Computed values

DFT-r2SCAN run on Mn substituting for Al at the Σ5 (210)[001] symmetric tilt grain boundary in CsCl-type RuAl, substituting for Al 3.5 Å from the boundary plane, one solute atom per 1.19 nm² (remark: not checked against measurements) finished: segregation energy from a substitutional site in bulk RuAl (negative if bound) = 0.06 eV